Calculated properties

InPdBa (C2/m)
functional: DFT-PBEsol
V/N: 27.8 Å3/atom

Cu3SbS4 (Pmn21)
functional: vdW-DF3-opt2
DOS within ~0.4 eV of E_F: 0.276 states/eV per atom

tantalum dioxide (TaO₂) (P2₁/c), (010) facet, 7.2 Å film
functional: DFT (r2SCAN)
specific surface energy: 1.32 J m-2

Nb₂Mg₃CaN₆ (P1)
functional: DFT-PBEsol
mean electronic dielectric constant ε_∞: 6.763
orientationally averaged refractive index in the long-wavelength limit: 2.601

Ir₆MnTi₅ (P2/m), (001) facet, 13.2 Å film
functional: hybrid DFT (HSE06)
remark: not the ground state
theoretical electronic band gap: 0.00 eV

AgPd₅Si (P4/mmm)
functional: DFT (r2SCAN)
lattice constant a: 3.958 Å
c-axis lattice parameter: 6.877 Å

Pt₂Sc₃Mg (Pmc2₁), neutral platinum antisite on the magnesium site, 24-atom cell
functional: DFT-PBEsol
DOS within ~0.4 eV of E_F: 0.792 states/eV per atom

ZrTiCoPd (P4mm), (110) surface, 6.3 Å film
functional: DFT (r2SCAN)
average nearest-neighbour interatomic distance: 2.537 Å
film thickness (nucleus to nucleus): 4.448 Å
closest atom–atom distance: 2.350 Å

GaInMgO₄ (Imma), zinc dopant on an indium site, 1 in 4
functional: DFT-PBEsol
substitution energy E_sub: 1.89 eV

GeSeTe (Pmm2), sheet, 2 layers
functional: rVV10
DOS within ~0.2 eV of E_F: 0.386 states/eV per atom

Nb3In (Pm-3n), Ta substituting for In, 1 in 8
functional: r²SCAN+SOC
remark: doubtful: it includes the strain energy of another functional's geometry
substitution energy E_sub: -0.53 eV

AlCu₃Ti₂ (P6₃/mmc), (10-10) facet, 12.8 Å film
functional: DFT-PBEsol
specific surface energy: 2.02 J m-2

Al₄Ni₃Co₃Ta₂ (I4/mmm)
functional: N12
DOS within ~0.4 eV of E_F: 0.674 states/eV per atom
mixing energy relative to TaCo₃Al₂ and TaNi₃Al₂ in the P4/mmm structure: 10.03 meV/atom

PdSn2 (Fm-3m), neutral Pd-on-Sn antisite, 24-atom cell
functional: vdW-DF3-opt1
remark: doubtful
DOS within ~0.4 eV of E_F: 0.453 states/eV per atom

Pd3S2 (R32), (10-11) surface, 8.7 Å film
functional: DFT (r2SCAN)
E_vac − E_F: 4.89 eV

ZnRhSr₂ (R3m)
functional: BLYP
remark: doubtful: it includes the strain energy of another functional's geometry
ΔE_f: -0.52 eV atom⁻¹